Task: estimate the DD-r2SCAN result for the Al–Cu complex (Al$_{\mathrm{Si}}$–Cu$_{\mathrm{i}}$) in quartz (SiO$_{2}$) (P3$_{2}$21, no. 154) (in its lowest form at each charge) (remark: not checked against measurements).
Answer: trace of the relaxation volume tensor for q = +1, E$_{F}$ at the VBM 14.3 Å^3 and relaxation volume (charge state +1, electron reservoir at the CBM) 34.9 Å^3

Q: What does r2SCAN give for the As–Zn complex (As$_{\mathrm{Ga}}$–Zn$_{\mathrm{Ga}}$) in zinc-blende GaAs (F$\bar{4}$3m, no. 216) (in its lowest form at each charge)?
A: The relaxation volume of the defect with charge 0 is 6.4 Å^3, the biaxial strain coefficient of the formation energy, (001) plane, tensile strain positive, charge state q = 0 is -33 meV/%, the lowest slope of formation energy vs. tensile strain among defect orientations, uniaxial stress along [110], charge 0 is -23 meV/% and the dE_f/dε for uniaxial stress ∥ [110] (ε > 0 in tension, q = 0, max. over orientations) is -9 meV/%.